Computed values

With PBEsol, we obtain for LuAl2GaN4 [Pmm2] a static permittivity of 10.2.
Calculations on hafnon (hafnium silicate) (under biaxial strain of +3% in the (001) plane) with r²SCAN yield a lattice constant a of 6.779 Å, a lattice constant c of 5.873 Å, a density of 6.658 g/cm³, a mean distance to the nearest neighbour of 1.725 Å, a shortest distance from Hf to its first shell of neighbours of 2.194 Å and a longest distance from Hf to its first shell of neighbours of 2.237 Å. Experiment gives unstrained HfSiO4 (hafnon, zircon type, I41/amd) a = 6.58, c = 5.98 Å (X-ray diffraction). Experiment gives unstrained HfSiO4 (zircon type (hafnon), I41/amd) a density of 6.95 g/cm³ (synthetic).
With HSE06, we obtain for BaCa3Se4 [P4/mmm] (at 8 GPa) a calculated smallest direct gap of 2.482 eV.
Calculations on BrI [Cmcm] with HSE06+D3(BJ) (remark: doubtful: it relaxed to a cell whose proportions differ from the given one's by over 8%) yield a calculated band gap of 1.92 eV.